DFT results

- RbY3Te5 [C2/m]: r2SCAN+rVV10 volumetric mass density 4.96 g/cc, formation energy with respect to competing phases 13 meV/atom, atomisation energy per atom 4.59 eV per atom
- Ba5(S3)(HF2)2F6 [P1]: r2SCAN+rVV10 calculated electronic band gap 2.01 eV
- KLi2Bi [R-3m]: DFT-r2SCAN E_form -0.60 eV per atom
- ordered Na0.5Li0.5Cl [Fd-3m]: DFT-PBE V/N 20.0 Å^3/atom